Crystal; Symmetry; System; Theory; Remark; Result
Co4Ni; Immm; -; HSE06; doubtful: the cell isn't fully relaxed; "DOS within ~0.2 eV of EF 0.313 states/eV per atom; spin polarization near EF -32.47 %; largest atomic spin magnetic moment 2.131 μB"
CSiSn; Cm; lattice parameters set to GeSiC values; HISS+SOC; -; DOS within ~0.2 eV of EF 0.141 states/eV per atom
InPt2Zn; Pmm2; +1% equibiaxial strain in (010); HSE12; -; "DOS within ~0.2 eV of EF 0.214 states/eV per atom; Fermi-surface average of vF 13.26 10⁵ m/s; strain energy per atom 2.675 meV atom⁻¹; mean in-plane stress σ∥ (positive = tensile) 2.668 GPa"
Ga4AlN4As; Imm2; -; rMS-RPBEl; -; DOS within ~0.2 eV of EF 0.083 states/eV per atom
Pd2GeSi; Pmc21; on the lattice of Ni2GeSi; PBEsol; -; DOS within ~0.2 eV of EF 0.182 states/eV per atom
Li3O; P-31m; -; PBEsol; -; DOS within ~0.2 eV of EF 0.119 states/eV per atom
Al2Ga3N4Sb; R3m; -; vdW-DF-cx; doubtful; DOS within ~0.2 eV of EF 0.143 states/eV per atom
ZrPdGe2; P4/nmm; on the lattice of ZrAuGe2; LDA (VWN); doubtful; DOS within ~0.2 eV of EF 0.593 states/eV per atom